First-principles data

cobalt tantalum oxide (Co2TaO5) [P-1, No. 2] by HSE06 => mean atomic volume 10 Å³ per atom
gallium silicide (GaSi3) [P-3m1, No. 164], treated as non-magnetic by r2SCAN => mean atomic volume 20 Å³ per atom